Computed values

[hybrid DFT (HSE06)] Sm4Si2O7Se3 (I41/amd) (remark: 4f levels left out): computed band gap = 3.2 eV
[DFT (r2SCAN)] CuAu2F12 (C2/c): 11 component of the elastic stiffness tensor in Voigt notation = 81.4 GPa, 12 component of the elastic stiffness tensor in Voigt notation = 30.3 GPa, 13 component of the elastic stiffness tensor in Voigt notation = 22.3 GPa, 22 component of the elastic stiffness tensor in Voigt notation = 56.0 GPa, 23 component of the elastic stiffness tensor in Voigt notation = 17.5 GPa, 33 component of the elastic stiffness tensor in Voigt notation = 47.9 GPa
[r2SCAN+U] SnMn5O8 (C2): hull distance = 81 meV atom⁻¹, crystal density = 5.22 g/cm3, energy of formation including the spin-orbit interaction = -1.943 eV atom⁻¹
[r2SCAN+rVV10] LaZrSb (P4/nmm): magnitude of the Zr quadrupole coupling constant = 9.09 MHz, highest nuclear quadrupole resonance frequency of zirconium = 2.73 MHz, electric field gradient (EFG) Vzz at antimony nuclei = 1.26 ×10²¹ V/m², asymmetry parameter η of the Sb EFG tensor = 0.00, magnitude of the Sb quadrupole coupling constant = 16.5 MHz, highest nuclear quadrupole resonance frequency of antimony = 4.95 MHz